DFT results

## Ge<sub>4</sub>SSe<sub>2</sub>Te [Pm]
rev-vdW-DF2 results
cell parameter a: 4.458 Å
cell length b: 3.917 Å
cell parameter along the c axis: 11.05 Å
mass density: 5.233 g/cm³
mean distance to the closest neighbouring atom: 2.560 Å
β (conventional cell): 90.65 °

## MgCd<sub>2</sub>SeTe<sub>2</sub> [P3m1], -0.8% uniaxial strain along [1-100]
BLYP results
mean atomic volume: 35.0 Å^3/atom

## W<sub>3</sub>MoS<sub>8</sub> [Pmm2], -3.6% biaxial strain in the (010) plane
GFN1-xTB (tight binding) results
mean atomic volume: 16.1 Å^3/atom

## Ta<sub>3</sub>VO<sub>10</sub> [Pm]
optB88-vdW results
directionally averaged hole effective mass (harmonic mean): 3.164 mₑ

## TiInN<sub>2</sub> [P4/mmm]
RPBE results
Debye temperature Θ<sub>D</sub> from the average sound velocity: 536.6 K

## CdHg2Zn3Se6 [Cm]
PBEsol results
E<sub>form</sub>: -0.47 eV/atom

## SnGeSSe, two-dimensional (2D) nanosheet, -1% uniaxial strain along a shortest lattice vector
WC results
computed E<sub>g</sub>^dir: 1.077 eV

## YSc<sub>2</sub>InN<sub>4</sub> [I-4m2], +1.5% biaxial strain in the (001) plane
PBEsol results
E<sub>strained</sub> − E<sub>unstrained</sub>: 5.889 meV atom⁻¹
mean in-plane stress (negative in compression): 5.085 GPa

## germanium disulphide (GeS<sub>2</sub>) [Ibam], +1.2% biaxial strain in the (001) plane
SCAN results
electron band mass: 0.67 mₑ

## RuScAl<sub>2</sub>O<sub>6</sub> [R3]
PBEsol results
density of electronic states g(E) within roughly 0.2 eV on either side of the Fermi level: 0.546 states/eV per atom
spin polarisation in the vicinity of the Fermi level: -99.48 %
largest atomic spin magnetic moment: 0.591 Bohr magnetons

## ScAl<sub>3</sub>O<sub>6</sub> [R3]
SevenNet-l3i5 (machine-learned potential) results
mean atomic volume: 9.5 Å^3/atom

## PtSnMoS<sub>6</sub> [P3m1]
PET-OMat-S (machine-learned potential) results
remark: doubtful: it includes the strain energy of another functional's geometry
E<sub>form</sub>: -0.37 eV/atom